DFT results

r2SCAN predicts that CaMgCo₂Si₂ [P3̄m1, No. 164] (pressure: 3 GPa) has an average DOS within approximately ±0.2 eV of the Fermi level of 0.323 states/eV per atom, a near-EF spin polarization of 29.68 % and a highest spin moment of any atom of 0.594 μB. TASK gives Mn6CAs2 [P-31m] (at 10 GPa) an average DOS within approximately ±0.2 eV of the Fermi level of 0.635 states/eV per atom, a near-EF spin polarization of -19.05 % and a highest spin moment of any atom of 2.930 μB.